{"formula": "cubic Ti₁₆WRu₁₅", "sg": "Fm3̄m, cubic", "xc": "DFT (r2SCAN)", "shear modulus [GPa]": 114, "Young's modulus [GPa]": 293}
{"formula": "tetragonal PtGaSi(101) surface", "sg": "P4/nmm, tetragonal", "xc": "DFT (r2SCAN)", "work function [eV]": 4.8}
{"formula": "trigonal KSc₃Zr₂S₆(0001) surface", "sg": "P3̄m1, trigonal", "xc": "DFT (r2SCAN)", "work function [eV]": 2.1}
{"formula": "monoclinic La₃IrO₆(001) surface", "sg": "P2₁/c, monoclinic", "xc": "DFT (r2SCAN)", "remark": "may be polar", "surface energy [J/m²]": 1.0}
{"formula": "tetragonal NaGaSi₂N₄", "sg": "I4̄, tetragonal", "case": "substitutional B on the Si site", "xc": "derived from HSE06, and from the study of a defect (r2SCAN, against HSE06's band edges)", "distance of the dopant's acceptor level from the nearer band edge [eV]": 1.66}
{"formula": "cubic HfPd₇", "sg": "Fm3̄m, cubic", "xc": "DFT (r2SCAN)", "formation energy [eV per atom]": -0.4}
{"formula": "monoclinic NiRhIr₂Pt₂", "sg": "P2/m, monoclinic", "xc": "DFT (LDA)", "volume [Å³ per atom]": 14}
{"formula": "orthorhombic LuAgSe₂(101) surface", "sg": "Pnma, orthorhombic", "xc": "DFT (r2SCAN)", "remark": "perhaps lowered by a distortion", "surface energy [J/m²]": 0.5}
{"formula": "RbScTe2", "sg": "R-3m", "xc": "r2SCAN+rVV10", "density [g/cm³]": 4.74, "cohesive energy [eV/atom]": 3.98}
{"formula": "triclinic Ca₈Mg₇Ge₉O₃₂", "sg": "P1, triclinic", "case": "neutral Ge vacancy", "xc": "DFT (r2SCAN)", "change of the net moment by a vacancy [μB]": 0.00}
{"formula": "tetragonal Hf₂ZrTi₂Os₅Ir₅Al₅(101) surface", "sg": "I4̄m2, tetragonal", "xc": "DFT (r2SCAN)", "remark": "may be polar", "surface energy [J/m²]": 2.9}
{"formula": "rhombohedral Ge₃SiTe₄", "sg": "R3̄m, rhombohedral", "xc": "r2SCAN+rVV10", "net magnetic moment [μB per atom]": 0.0}